Calculated properties

In<sub>2</sub>Ga<sub>2</sub>BAs<sub>5</sub>(11-20) (R3m), 8.0 Å film / PBEsol / electron affinity: 4.15 eV
CaPb<sub>2</sub>Te<sub>3</sub>, (010)-oriented film, about 10 Å thick, with Zn for the outermost Ca / WC / ionization potential: 4.61 eV